formula & space group & system & theory & remark & result \\
\hline
monoclinic TaCr$_{3}$Cu$_{2}$S$_{8}$ & P2/m & titanium-for-chromium substitution (site 2 of 2), site fraction 1/6 & PBEsol+DMFT & not the ground state & largest long-lived d-shell local moment in the paramagnetic state 2.875 Bohr magnetons; largest instantaneous d-electron local moment 3.156 Bohr magnetons \\
C$_2$MnN$_2$S$_2$ & P$\bar{1}$ & neutral S vacancy defect, supercell of 28 atoms & PBEsol+DMFT & - & largest long-lived d-shell local moment in the paramagnetic state 4.766 Bohr magnetons; largest instantaneous d-electron local moment 4.791 Bohr magnetons \\
monoclinic Ni$_{3}$PdZr$_{3}$P$_{4}$ & Pm & - & PBEsol+DMFT & - & largest long-lived d-shell local moment in the paramagnetic state 0.021 Bohr magnetons; largest instantaneous d-electron local moment 1.000 Bohr magnetons; quasiparticle mass renormalisation 1.101 \\
VHf$_{4}$C$_{5}$ & - & (001) surface slab, film thickness ~11 Å, {100}-oriented with respect to the parent cubic axes & PBEsol+DMFT & - & largest long-lived d-shell local moment in the paramagnetic state 0.182 Bohr magnetons; largest instantaneous d-electron local moment 1.756 Bohr magnetons; quasiparticle mass renormalisation 1.131 \\
trigonal Fe$_{2}$Si & P$\bar{3}$m1 & antimony-for-silicon substitution, Sb doping level: 25% & PBEsol+DMFT & - & largest long-lived d-shell local moment in the paramagnetic state 2.332 Bohr magnetons; largest instantaneous d-electron local moment 2.592 Bohr magnetons \\
tetragonal GaCoFe$_{2}$ & P4/mmm & neutral interstitial nitrogen, 32 atoms per supercell & PBEsol+DMFT & - & largest long-lived d-shell local moment in the paramagnetic state 2.069 Bohr magnetons; largest instantaneous d-electron local moment 2.463 Bohr magnetons \\
Mn2Au3 & Fmmm & neutral Au vacancy (10-fold site), 30-atom cell & PBEsol+DMFT & - & largest long-lived d-shell local moment in the paramagnetic state 3.873 Bohr magnetons; largest instantaneous d-electron local moment 3.959 Bohr magnetons \\
FeNaGe$_{2}$O$_{6}$ pyroxene & - & - & PBEsol+DMFT & not the ground state & largest long-lived d-shell local moment in the paramagnetic state 4.724 Bohr magnetons; largest instantaneous d-electron local moment 4.749 Bohr magnetons \\
Rh7Ni & Fm-3m & neutral Ni vacancy, 32-atom cell & PBEsol+DMFT & - & largest long-lived d-shell local moment in the paramagnetic state 0.391 Bohr magnetons; largest instantaneous d-electron local moment 1.323 Bohr magnetons \\
tetragonal NiPd$_{3}$Se$_{4}$ & P4$_{2}$/m & bismuth-for-palladium substitution (site 1 of 2), site fraction 1/12 & PBEsol+DMFT & - & largest long-lived d-shell local moment in the paramagnetic state 0.168 Bohr magnetons; largest instantaneous d-electron local moment 1.007 Bohr magnetons \\
tetragonal PdNiBaP$_{4}$ & I$\bar{4}$m2 & - & PBEsol+DMFT & - & largest long-lived d-shell local moment in the paramagnetic state 0.077 Bohr magnetons; largest instantaneous d-electron local moment 0.977 Bohr magnetons; quasiparticle mass renormalisation 1.100 \\
tetragonal RuCrNb$_{2}$ & P4/mmm & - & PBEsol+DMFT & - & largest long-lived d-shell local moment in the paramagnetic state 0.138 Bohr magnetons; largest instantaneous d-electron local moment 1.847 Bohr magnetons; quasiparticle mass renormalisation 1.147 \\
orthorhombic CuCN$_{2}$ & Cmcm & atomically thin sheet, number of layers: 1 & PBEsol+DMFT & - & largest long-lived d-shell local moment in the paramagnetic state 0.118 Bohr magnetons; largest instantaneous d-electron local moment 0.637 Bohr magnetons; quasiparticle mass renormalisation 1.295 \\
Cs2TlMnCl6 & - & (110) film, about 8 Å thick (on the ordered crystal's own axes) & PBEsol+DMFT & - & largest long-lived d-shell local moment in the paramagnetic state 4.042 Bohr magnetons; largest instantaneous d-electron local moment 4.130 Bohr magnetons \\
V2P & Pnma & Nb substituting for V (13-fold site), 12.5% Nb & PBEsol+DMFT & - & largest long-lived d-shell local moment in the paramagnetic state 0.282 Bohr magnetons; largest instantaneous d-electron local moment 1.883 Bohr magnetons \\
TiRhAl5 & P4/mmm & - & PBEsol+DMFT & - & largest long-lived d-shell local moment in the paramagnetic state 0.162 Bohr magnetons; largest instantaneous d-electron local moment 1.653 Bohr magnetons \\
Mo7CrN8 & P3m1 & W substituting for Mo (site 3 of 3), 1 in 14 & PBEsol+DMFT & - & largest long-lived d-shell local moment in the paramagnetic state 0.450 Bohr magnetons; largest instantaneous d-electron local moment 1.912 Bohr magnetons \\
tetragonal CrTi$_{2}$Zr$_{2}$N$_{5}$ & I4/mmm & - & PBEsol+DMFT & - & largest long-lived d-shell local moment in the paramagnetic state 2.968 Bohr magnetons; largest instantaneous d-electron local moment 3.240 Bohr magnetons \\
tetragonal GaRu & P4/mmm & indium-for-gallium substitution, doped with 25% indium and biaxially strained by -1.5% in the (001) plane & PBEsol+DMFT & - & largest long-lived d-shell local moment in the paramagnetic state 0.167 Bohr magnetons; largest instantaneous d-electron local moment 1.458 Bohr magnetons \\
NaSrVF6 & P312 & - & PBEsol+DMFT & - & largest long-lived d-shell local moment in the paramagnetic state 1.963 Bohr magnetons; largest instantaneous d-electron local moment 2.078 Bohr magnetons \\
monoclinic Al$_{6}$Ni$_{3}$PtCo$_{2}$(100) surface & P2/m & 6.1 Å thick & PBEsol+DMFT & - & largest long-lived d-shell local moment in the paramagnetic state 0.390 Bohr magnetons; largest instantaneous d-electron local moment 1.436 Bohr magnetons; quasiparticle mass renormalisation 1.438 \\
rhombohedral AlCr$_{3}$Hf$_{2}$ & R$\bar{3}$m & - & PBEsol+DMFT & - & largest long-lived d-shell local moment in the paramagnetic state 0.315 Bohr magnetons; largest instantaneous d-electron local moment 2.023 Bohr magnetons \\
HfNb2AlC2 & P63/mmc & Cr substituting for Nb, 25% Cr & PBEsol+DMFT & - & largest long-lived d-shell local moment in the paramagnetic state 1.605 Bohr magnetons; largest instantaneous d-electron local moment 2.437 Bohr magnetons \\
cubic AlFeRuTi & F$\bar{4}$3m & copper-for-ruthenium substitution, site fraction 1/8 & PBEsol+DMFT & - & largest long-lived d-shell local moment in the paramagnetic state 0.537 Bohr magnetons; largest instantaneous d-electron local moment 1.763 Bohr magnetons \\
hexagonal NiCl$_{2}$ & P6$_{3}$mc & - & PBEsol+DMFT & - & largest long-lived d-shell local moment in the paramagnetic state 1.870 Bohr magnetons; largest instantaneous d-electron local moment 1.905 Bohr magnetons \\
tetragonal Sn$_{2}$Co & I4/mcm & - & PBEsol+DMFT & - & largest long-lived d-shell local moment in the paramagnetic state 0.180 Bohr magnetons; largest instantaneous d-electron local moment 1.393 Bohr magnetons; quasiparticle mass renormalisation 1.364 \\
SrCuMnGe2 & I-4m2 & (100) surface, 6.3 Å film & PBEsol+DMFT & - & largest long-lived d-shell local moment in the paramagnetic state 3.429 Bohr magnetons; largest instantaneous d-electron local moment 3.578 Bohr magnetons \\
trigonal NiHf$_{6}$Te$_{2}$ & P31m & phosphorus-for-tellurium substitution, site fraction 1/6 & PBEsol+DMFT & - & largest long-lived d-shell local moment in the paramagnetic state 0.046 Bohr magnetons; largest instantaneous d-electron local moment 1.078 Bohr magnetons \\
cubic SnCoIrSc(110) surface & F$\bar{4}$3m & 8.9 Å thick & PBEsol+DMFT & - & largest long-lived d-shell local moment in the paramagnetic state 0.711 Bohr magnetons; largest instantaneous d-electron local moment 1.527 Bohr magnetons; quasiparticle mass renormalisation 1.843 \\
trigonal AlCoIr$_{2}$(11$\bar{2}$0) surface & P3m1 & 5.4 Å thick & PBEsol+DMFT & - & largest long-lived d-shell local moment in the paramagnetic state 0.990 Bohr magnetons; largest instantaneous d-electron local moment 1.641 Bohr magnetons; quasiparticle mass renormalisation 1.756 \\
Sc2Ni6Si & - & (0001) film, about 11 Å thick (on the ordered crystal's own axes), with Pt for the outermost Ni & PBEsol+DMFT & - & largest long-lived d-shell local moment in the paramagnetic state 0.033 Bohr magnetons; largest instantaneous d-electron local moment 0.998 Bohr magnetons; quasiparticle mass renormalisation 1.117 \\
monoclinic CuAg$_{2}$NiO$_{4}$ & P2/m & neutral nickel vacancy, 32 atoms per supercell & PBEsol+DMFT & - & largest long-lived d-shell local moment in the paramagnetic state 0.570 Bohr magnetons; largest instantaneous d-electron local moment 1.241 Bohr magnetons \\